Q: What does RPBE//rev-vdW-DF2 give for the reaction Rh(C2H4)2(Cp)* + H* → Rh(C2H4)2* + CpH* on Rh(211) precovered with 11.2 H per nm² (1.78 nm² cell) (remark: only an estimate, as no saddle converged; the clean surface's cell may differ in width; the clean surface's value is doubtful; it binds differently on the clean surface)?
A: The energy of the transition state less that on the clean surface, both relative to the gas is 0.89 eV.

Task: estimate the RPBE//rev-vdW-DF2 result for the reaction MoH2Cp2* → MoH2(Cp)* + (Cp)* on Mo(110) precovered with 10.3 CO per nm² (slab cell with a surface area of 1.75 nm²) (remark: the saddle has no imaginary mode on a rigid slab).
Answer: energy of the transition state less that on the clean surface, both relative to the gas 5.04 eV

Task: estimate the rev-vdW-DF2 result for the reaction CH3CH2OH* → CH3CH2O* + H* on Ir(111) precovered with 1.9 (MeCp) per nm² (1.61 nm² cell) (remark: this method missed its lab check on clean surfaces' barriers; it binds differently on the clean surface; the clean surface's cell may differ in width).
Answer: energy of the transition state less that on the clean surface, both relative to the gas 0.08 eV

Task: estimate the rev-vdW-DF2 result for the decomposition of surface-bound RuF5 to surface-bound RuF4 and F on Ru(0001) with 9.8 coadsorbed O atoms per nm² (1.02 nm² cell) (remark: this method missed its lab check on clean surfaces' barriers; it binds differently on the clean surface).
Answer: energy of the transition state less that on the clean surface, both relative to the gas 2.89 eV

Q: What does optB88-vdW//rev-vdW-DF2 give for the reaction SiH3Cl* → SiH3* + Cl* on Ni/Si-terminated NiSi(111) precovered with 6.9 Cl per nm² (1.16 nm² cell) (remark: the same calculation in rev-vdW-DF2 missed its lab check on clean surfaces' barriers; the surface itself rearranges; the layer rearranges into a higher form than its reference, and a lower one may exist; the clean surface was searched harder than the layer; DFT didn't follow the whole path; it binds differently on the clean surface)?
A: The energy of the transition state less that on the clean surface, both relative to the gas is 1.22 eV.

Task: estimate the RPBE//rev-vdW-DF2 result for the reaction MoCl5* → MoCl4* + Cl* on Si-terminated tetragonal MoSi2(112) precovered with 6.5 CH3 per nm² (1.24 nm² cell) (remark: the layer has a lower arrangement that the search missed; the surface itself rearranges; may include a further rebuilding of the surface; it binds differently on the clean surface).
Answer: energy of the transition state less that on the clean surface, both relative to the gas 2.62 eV

Q: What does rev-vdW-DF2 give for the reaction Sc(Me-amd)Cp2* + H* → ScCp2* + HMe-amd* on Al/Sc-terminated Al3Sc(111) precovered with 6.9 H per nm² (2.03 nm² cell, HMe-amd: N,N'-dimethylacetamidine, Me-amd: N,N'-dimethylacetamidinate) (remark: this method missed its lab check on clean surfaces' barriers; the layer rearranges into a higher form than its reference, and a lower one may exist; the search may have missed a lower arrangement of the layer; only an estimate, as no saddle converged; the clean surface's cell may differ in width; the clean surface's value is doubtful)?
A: The energy of the transition state less that on the clean surface, both relative to the gas is 0.32 eV.